a single Co adatom on Cu(111) with Cr in a quarter of its top layer / transition-state theory on r²SCAN+rVV10 with PBEsol's prefactor (remark: not checked against measurements; functionals disagree on its spin; the added element's arrangement is assumed) / hopping rate per path in the easiest direction at 25 °C 110000 s⁻¹ / hopping rate per path in the easiest direction at 100 °C 2.9e+06 s⁻¹ / hopping rate per path in the easiest direction at 250 °C 1.2e+08 s⁻¹ / hopping rate per path in the easiest direction at 400 °C 9.4e+08 s⁻¹